Calculated properties

Compound, Symmetry, Theory, ρλ product along the least favorable axis [×10⁻¹⁶ Ω m²]
Ca1 La1 Zn4, Imm2, r2SCAN, 18.1
Cu10 In1 La1, Pmmm, r2SCAN, 15.9
Se2 Ti3, I4/mmm, r²SCAN+rVV10, 347
Bi1 S4 Y6, Cmcm, r2SCAN, 37.2